First-principles data

compound & symmetry & case & functional & remark & surface energy per unit area [J m⁻²] \\
\hline
MgPb(001) slab & Pmma & 16.0 Å film & DFT (PBEsol) & - & 0.5 \\
AlBN$_{2}$(11-20) slab & P3m1 & 7.2 Å film & SevenNet-l3i5 (machine-learned potential) & - & 0.8 \\
ordered Ga$_{0.5}$Al$_{0.5}$P(11-20) slab & R3m & 7.8 Å film & PBE+D3(BJ) & doubtful: it includes the strain energy of another functional's geometry & 1.1 \\
HfZr$_{2}$TiO$_{8}$(010) slab & Cmmm & 10.3 Å film & DFT (PBE) & - & 0.9 \\
FeAs$_{2}$(010) slab & Pnnm & 11.7 Å film & DFT-LDA & doubtful & 1.7 \\
NaAuTe & P63/mmc & (11-20) surface, 4.7 Å film & DFT (PBE) & - & 0.2 \\
InGa4P3As2 & Cm & (010) surface, 5.9 Å film & DFT-LDA & doubtful: it includes the strain energy of another functional's geometry & 0.9 \\
CoAl$_{5}$(001) slab & P2/m & 13.0 Å film & DFT (PBEsol) & - & 1.1 \\
CuAlNCl(11-20) slab & P3m1 & 8.1 Å film & PBE+D3 & doubtful: it includes the strain energy of another functional's geometry & 1.2 \\
NaBS$_{2}$(010) slab & P2$_{1}$/c & 8.2 Å film & RPBE & doubtful: it includes the strain energy of another functional's geometry & 0.3 \\
ordered PdTe$_{0.5}$Se$_{1.5}$(100) slab & P2$_{1}$ & 18.2 Å film & DFT (PBE) & - & 0.4 \\
B1 InN(001) slab & - & 7.1 Å film & DFT (PBE) & - & 0.7 \\
TiO(10-11) slab & P-62m & 7.1 Å film & DFT (r2SCAN) & doubtful: it includes the strain energy of another functional's geometry & 1.7 \\
La$_{3}$YO$_{6}$(11-20) slab & P3m1 & 5.8 Å film & SevenNet-0+D3(BJ) (machine-learned potential) & - & 1.3 \\
zinc-blende HgTe(110) slab & - & 14.1 Å film & PET-OMat-S (machine-learned potential) & - & 0.1 \\
InGaAlP3 & Imm2 & (010) surface, 8.0 Å film & DFT (PBE) & - & 0.7 \\